Computed values

When tetragonal BeO7Si2Sr2 [P-421m, tetragonal] is calculated with G0W0@r2SCAN, before the exciton, the calculated Eg (G0W0, no excitonic correction) is 8.15 eV.
We ran G0W0@r2SCAN, before the exciton on Al2TeO6 [P42/mnm] and found that its calculated Eg (G0W0, no excitonic correction) is 5.29 eV.